First-principles data

Task: estimate the r2SCAN+rVV10 with HSE06 band edges result for R3m GeTe(11-20) on Fm-3m Cs2SnCl6(110).
Answer: band offset VBM(GeTe) − VBM(Cs2SnCl6) 3.55 eV and band offset CBM(GeTe) − CBM(Cs2SnCl6) 0.334 eV

Task: estimate the r2SCAN+rVV10 with HSE06 band edges result for Ca4P2O(110) (I4/mmm) deposited on GdNbO4(22-1) (C2/c), lattice match 2 (remark: 4f levels left out).
Answer: band offset VBM(Ca4P2O) − VBM(GdNbO4) 4.06 eV and band offset CBM(Ca4P2O) − CBM(GdNbO4) 0.912 eV

Q: What does r2SCAN+rVV10 with HSE06 band edges give for Bi2TeO5(100) (Aem2) deposited on MoS2(0001) (R3m)?
A: The band offset VBM(Bi2TeO5) − VBM(MoS2) is -0.473 eV and the band offset CBM(Bi2TeO5) − CBM(MoS2) is 1.20 eV.

Q: What does r2SCAN+rVV10 with HSE06 band edges give for La2O2Te(101) (I4/mmm) deposited on LaOF(101) (P4/nmm)?
A: The band offset VBM(La2O2Te) − VBM(LaOF) is 2.97 eV and the band offset CBM(La2O2Te) − CBM(LaOF) is -0.811 eV.